DFT results

r2SCAN gives FeAu3 (space group No. 139) a formation energy of 0.08 eV per atom.
HSE06 gives LiInS2 (space group No. 140) (remark: doubtful: it includes the strain energy of another functional's geometry) a formation energy of -0.83 eV per atom.
r2SCAN gives Na2HfCl2Br4 (space group No. 12) a formation energy of -1.91 eV per atom.
HSE06 gives Ga3In2P4Sb (space group No. 44) a formation energy of -0.34 eV per atom.
r2SCAN gives Mg2Cd3SSe4 (space group No. 44) a formation energy of -1.05 eV per atom.
PET-OMAD-S (machine-learned potential) predicts that CaMg2Sb2 (space group No. 164) has a formation energy of -0.73 eV per atom.
revTPSS gives Hf2Ti3Ir (space group No. 166) (remark: doubtful: it includes the strain energy of another functional's geometry) a formation energy of -0.42 eV per atom.
PBEsol gives Ag2CdGeSe2Te2 (space group No. 5) a formation energy of -0.18 eV per atom.